First-principles data

1. NbCo6Cu5 (Cmmm), constrained to the NbCo6Al5 lattice: PBEsol magnetic moment 0.5 μ_B/atom
2. NbCo4Ti5 (P4/mmm), at 9 gigapascals: PBEsol magnetic moment 0.0 μ_B/atom
3. HfFe6Ge6 (P6/mmm), (10-10) in-plane biaxial strain of -2.4%: AM05 magnetic moment 0.5 μ_B/atom
4. NiCo4Ge2 (R-3m), (0001)-plane biaxial strain: +1.5%, cell clamped out of plane: PBEsol magnetic moment 0.3 μ_B/atom
5. TaMnRhPt (Pmmm), spins up-up-down: PBEsol magnetic moment 0.2 μ_B/atom
6. PbVO3 (P21/m): PBEsol magnetic moment 0.2 μ_B/atom
7. MnFe3PdNi5 (Pmm2): PBEsol magnetic moment 1.4 μ_B/atom
8. Li4Co7O16 (P21): vdW-DF2 magnetic moment 0.4 μ_B/atom
9. Fe2IrRh3Pt3 (Cm), (010) in-plane biaxial strain of +0.5%: r2SCAN (remark: not the ground state) magnetic moment 0.9 μ_B/atom
10. AgSmSe2 (R-3m): r2SCAN magnetic moment 1.3 μ_B/atom
11. Ni2Ir4GaAl (P4/mmm): HSE06 magnetic moment 0.5 μ_B/atom
12. CuFeCoSnGe (Pmma), up-up-down-down spin configuration: LDA magnetic moment 0.0 μ_B/atom
13. Mn3Zn11 (Immm), (001) in-plane biaxial strain of -2%: optPBE-vdW magnetic moment 0.5 μ_B/atom
14. Ni2Cu (P-3m1), +1.5% biaxial strain in the (0001) plane: revTPSS magnetic moment 0.3 μ_B/atom
15. NbNi7 (Fm-3m): LDA (VWN) magnetic moment 0.0 μ_B/atom
16. Fe6InSb (P4/mmm), (001) in-plane biaxial strain of +2.4%: HSE06 magnetic moment 2.2 μ_B/atom